First-principles data

orthorhombic rhodium silicide in Pnma, no. 62, free-standing (010) slab, 0.93 nm thick,, 6-monolayer film, J ∥ [100], 300 K by PBEsol on rescaled r2SCAN geometries (remark: not checked against measurements) => ballistic Landauer conductance per unit width at μ − E_F = -0.2 eV 2.77 G₀/nm, ballistic Landauer conductance per unit width at μ − E_F = -0.1 eV 2.75 G₀/nm, ballistic Landauer conductance per unit width at μ − E_F = +0.1 eV 3.29 G₀/nm, ballistic Landauer conductance per unit width at μ − E_F = +0.2 eV 3.56 G₀/nm
Ru2Si in Pnma, free-standing 0.2 nm thick (010) film, 1 atomic layer, 300 K, current along [100] by PBEsol on rescaled r2SCAN geometries (remark: not checked against measurements) => ballistic Landauer conductance per unit width at μ − E_F = -0.2 eV 4.61 G₀/nm, ballistic Landauer conductance per unit width at μ − E_F = -0.1 eV 4.35 G₀/nm, ballistic Landauer conductance per unit width at μ − E_F = +0.1 eV 3.05 G₀/nm, ballistic Landauer conductance per unit width at μ − E_F = +0.2 eV 3.41 G₀/nm
cubic hafnium nitride in Fm3̄m, no. 225, free-standing (100) slab, 1.35 nm thick,, 6-monolayer film, J ∥ [001], 300 K by PBEsol on rescaled r2SCAN geometries (remark: not checked against measurements) => ballistic Landauer conductance per unit width at μ − E_F = -0.2 eV 15.3 G₀/nm, ballistic Landauer conductance per unit width at μ − E_F = -0.1 eV 15.0 G₀/nm, ballistic Landauer conductance per unit width at μ − E_F = +0.1 eV 14.8 G₀/nm, ballistic Landauer conductance per unit width at μ − E_F = +0.2 eV 14.9 G₀/nm
TiSi2 in Fddd, free-standing 2.98 nm thick (001) film, with a the shortest axis and c the longest, 14 atomic layers, with 5.1 N atoms/nm² adsorbed in an ordered layer on the top face, 300 K, current along [1-10] by RPBE on rescaled r2SCAN geometries (remark: not checked against measurements; functionals differ widely on its moments) => ballistic Landauer conductance per unit width at μ − E_F = -0.2 eV 20.8 G₀/nm, ballistic Landauer conductance per unit width at μ − E_F = -0.1 eV 19.2 G₀/nm, ballistic Landauer conductance per unit width at μ − E_F = +0.1 eV 17.6 G₀/nm, ballistic Landauer conductance per unit width at μ − E_F = +0.2 eV 17.8 G₀/nm
WC in P-6m2, free-standing 1.28 nm thick (0001) film, 9 atomic layers, both faces W-terminated, with 6.8 H atoms/nm² adsorbed in an ordered layer on the top face, 300 K, current along [11-20] by RPBE on rescaled r2SCAN geometries (remark: not checked against measurements) => G_ball/W 6.42 G₀/nm, ballistic conductance normalised to cross-sectional area 0.386 ×10¹⁵ S/m², (G_bal/A)/(G_bal/A)_bulk 1.41, σ/σ_bulk (same constant τ) 1.17, ballistic conductance normalised by that of the bare film for the same transport direction 0.964
cubic platinum in Fm3̄m, no. 225, free-standing (111) slab, 0.68 nm thick,, slab of 3 atomic layers, ordered Cl adlayer (7.5 atoms/nm²) on the top surface, 300 K, transport along [101̄] by PBEsol + non-self-consistent spin-orbit coupling (remark: not checked against measurements; the adsorbed atoms are so close that they probably repel and overlap) => G_ball/W 11.0 G₀/nm, ballistic conductance normalised to cross-sectional area 1.25 ×10¹⁵ S/m², (G_bal/A)/(G_bal/A)_bulk 0.710, σ/σ_bulk (same constant τ) 0.593, ballistic conductance normalised by that of the bare film for the same transport direction 0.782
trigonal Pd₂Al₃ in P3̄m1, no. 164, free-standing (101̄0) slab, 0.8 nm thick,, conduction along [0001] at 300 K, 7 layers of atoms, each face ending in aluminum by PBEsol on rescaled r2SCAN geometries (remark: not checked against measurements) => G_ball/W 3.17 G₀/nm, ballistic conductance normalised to cross-sectional area 0.306 ×10¹⁵ S/m², (G_bal/A)/(G_bal/A)_bulk 0.665, σ/σ_bulk (same constant τ) 0.515
tetragonal ditantalum silicide in I4/mcm, no. 140, free-standing (100) slab, 0.41 nm thick,, conduction along [010] at 300 K, 4 layers of atoms, each face ending in silicon by PBEsol + non-self-consistent spin-orbit coupling on rescaled r2SCAN geometries (remark: not checked against measurements) => G_ball/W 3.02 G₀/nm, ballistic conductance normalised to cross-sectional area 0.572 ×10¹⁵ S/m², (G_bal/A)/(G_bal/A)_bulk 2.22, σ/σ_bulk (same constant τ) 1.89